First-principles data

Within r2SCAN + T-matrix, the Ti(Al) defect in wurtzite AlN (neutral, 1 unpaired electron) (remark: not checked against measurements; leaves out scattering by the defect's spin or reorientation) is found to have a resonant phonon-scattering frequency of 4.3 THz.
Within r2SCAN + T-matrix, the Ca(Si) defect in 3C-SiC (F-43m, #216) (charge +1, 3 unpaired electrons) (remark: not checked against measurements; the defect's scattering is probably a little low; a weak resonance can come from the cell's size; leaves out scattering by the defect's spin or reorientation) is found to have a resonant phonon-scattering frequency of 2.3 THz.